Calculated properties

1. α-cristobalite SiO2 (101) with silanol number α_OH = 4.9 nm⁻² (single silanols), O atom (in C6H20HfN3O3Sn; bonded to Hf and Sn; accepting an H bond from O) of the adsorbed product of the step Sn-O-H* + Hf(NMe2)4 → Sn-O-Hf(NMe2)3* + HNMe2 (earlier: SnCl4 binds at O-H and loses Cl as HCl, then H2O replaces the grafted group's Cl with OH, releasing HCl (three times)), adsorbed at a surface density of 0.61 × 10¹⁴ per cm²: r2SCAN ΔSCF on r2SCAN+rVV10 geometries (remark: its lab check passed, but had no case like this; the product may have lower forms) O 1s BE (vs. E_vac of the adsorbate-free surface, one-point calibration to experiment) 535.89 eV, O 1s binding energy shift relative to the substrate peak -2.08 eV, initial-state contribution to the O 1s core-level shift relative to the substrate peak -0.75 eV, O 1s core-level shift from the substrate line (final-state part only) -1.33 eV
2. (-111)-oriented monoclinic HfO2 after surface hydroxylation (2.3 × 10¹⁴ terminal and 2.3 × 10¹⁴ bridging OH groups/cm²), surface O atom (bonded to 2 H and Hf; donating an H bond to O; 0.1 Å above the adsorbate-free surface's top heavy atom) beside reacted hexafluoroacetylacetone (enol) (split into C5HF6O2 (on Hf) and H (on O)), adsorbed at a surface density of 0.76 × 10¹⁴ per cm²: r2SCAN ΔSCF on r2SCAN+rVV10 geometries (remark: its lab check passed, but had no case like this; other products may be lower) O 1s BE (vs. E_vac of the adsorbate-free surface, one-point calibration to experiment) 538.75 eV, O 1s binding energy shift relative to the substrate peak 3.54 eV, initial-state contribution to the O 1s core-level shift relative to the substrate peak 1.76 eV, O 1s core-level shift from the substrate line (final-state part only) 1.78 eV